[rev-vdW-DF2] one W-for-Al substitution 2.9 Å deep in NiAl(100) with Al termination (remark: this method missed its lab check on pure metals): solute segregation energy (zero at the corresponding site 5.7 Å deep, negative where this site is more stable) = -0.17 eV
[RPBE on r2SCAN geometries] Hf (space group P6₃/mmc), substitutional Os solute on the Hf site at the (0001) deformation fault (I2) (remark: not checked against measurements; a lower structure may be missing): segregation energy at the site closest to the fault plane (negative = bound) = 0.004 eV, ΔE_seg (most favorable site near the fault, negative = segregation favored) = -0.167 eV
[rev-vdW-DF2] Co in place of one Ru atom 0.7 Å below the Ru(10-10) surface (remark: this method missed its lab check on pure metals; its moment differs between functionals, so its structure may too; reference state: its moment differs between functionals, so its structure may too; reference state: a lower magnetic state may have been missed): solute segregation energy (zero at the corresponding site 4.6 Å deep, negative where this site is more stable) = -0.18 eV
[PBEsol on r2SCAN geometries] ZrN (space group Fm-3m), Mo on Zr's site at the coherent twin boundary through the cations on (111) (remark: not checked against measurements; the reference site may not be converged): segregation energy at the site closest to the fault plane (negative = bound) = 0.143 eV, ΔE_seg (most favorable site near the fault, negative = segregation favored) = 0.060 eV
[BEEF-vdW on rescaled rev-vdW-DF2 geometries] Mo substituting for one N atom 0.8 Å below the N-terminated (101̄1) surface of TaN in the ε phase, Mo relaxes off the site (remark: the same calculation in rev-vdW-DF2 missed its lab check on pure metals; reference state: metastable, as a structure with a displaced host atom lies over 1 eV lower): solute segregation energy (zero at the corresponding site 4.8 Å deep, negative where this site is more stable) = -5.97 eV
[r2SCAN] Ge (space group Fd-3m), interstitial Co at the extrinsic stacking fault on (111), charge +1 (remark: not checked against measurements): E_seg at the lowest-energy site in or beside the fault (negative means bound) = -0.045 eV
[PBEsol on r2SCAN geometries] ZnS (space group F4̄3m), Be_Zn at the (111) intrinsic stacking fault, charge 0 (remark: not checked against measurements): segregation energy at the site closest to the fault plane (negative = bound) = 0.016 eV, ΔE_seg (most favorable site near the fault, negative = segregation favored) = -0.001 eV
[RPBE on r2SCAN geometries] IrAl (space group Pm-3m), Ta on Ir's site at the antiphase boundary on (110), with a shift of 1/2[1-11], after sliding sideways from the ideal structure (remark: not checked against measurements; the guest's magnetic state differs between sites): segregation energy at the site closest to the fault plane (negative = bound) = -1.085 eV